Simulation summary

When monoclinic K2ZnH4 in P21/m is calculated with HSE06 hybrid DFT, the calculated bandgap is 5.17 eV.
When rhombohedral Fe4CoSi5 in R-3m is calculated with r2SCAN meta-GGA (remark: the magnetic order is undecided), the net magnetic moment μ is 0.14 μB per atom.
We ran DFT (PBE) on the +1.5%-strained HO–Si–CH2–Si(O)(O)–F dimer structure and found that its destabilization energy from strain and crowding is 0.32 eV per dimer and its ionization energy EI is 4.46 eV.
When monoclinic CsBaScGe2O7 in P21/m is calculated with r2SCAN meta-GGA, the net magnetic moment μ is 0.00 μB per atom.